Simulation summary

CH4 adsorbed on α-cristobalite SiO2(101) with 4.9 F per nm², coverage 0.61 per nm², intact; r2SCAN+rVV10; surface distortion energy: 0.00 eV; E<sub>def</sub>(adsorbate): 0.00 eV; interaction term of the adsorption energy, with adsorbate and surface in their deformed geometries: -0.16 eV; change in nonlocal dispersion energy on adsorption: -0.10 eV; change in zero-point vibrational energy on adsorption: 0.03 eV; largest harmonic wavenumber of the adsorbed species: 3151 cm^-1